First-principles data

We ran DFT-r2SCAN on GeMo2SiV12 in Fm-3 and found that its formation enthalpy is -0.21 eV per atom.
We ran LAK on Br4CaNa2 in I4/mmm and found that its effective mass of electrons is 0.42 m_0.
We ran PET-OMat-S (machine-learned potential) on AgAlSTe in I212121 and found that its Voigt–Reuss–Hill shear modulus is 15.59 GPa, its polycrystalline Young's modulus (Hill) is 41.81 GPa, its ν_VRH is 0.341, its polycrystalline longitudinal sound velocity is 3.723 km/s, its speed of sound (shear waves, polycrystal) is 1.830 km/s and its Θ_D (elastic) is 205.8 K.
When Cd5S3Te2 in Imm2 (biaxially strained by +1.5% in the (010) plane, cell otherwise fixed) is calculated with DFT-HSE06, the computed lowest direct band-gap energy E_dir is 1.094 eV, the ΔE vs. the undeformed cell is 4.116 meV per atom and the average in-plane stress (σ_xx + σ_yy)/2 (tensile > 0) is 1.565 GPa.